First-principles data

DD-PBE0 on HSE06 geometries run on wurtzite AlN (P63mc), Ge on Al's site next to S on N's site, charge -1, spin 1/2, about Cs symmetry, nucleus: Al with 4 N at 1.86 to 1.91 Å, 3.18 Å from the atom with the most spin, mean of 2 alike (remark: the isotropic part lacks core polarization) finished: isotropic ²⁷Al hyperfine coupling a = 8.32 MHz, axial ²⁷Al hyperfine coupling b (A∥ = a + 2b) = 0.49 MHz
DD-PBE0 on HSE06 geometries run on α-Al2O3 (R-3c), Tc on Al's site, charge 0, spin 1, about C1 symmetry, nucleus: Al with 6 O at 1.85 to 1.98 Å, 3.51 Å from the atom with the most spin (remark: the isotropic part lacks core polarization) finished: isotropic ²⁷Al hyperfine coupling a = 5.19 MHz, axial ²⁷Al hyperfine coupling b (A∥ = a + 2b) = 0.74 MHz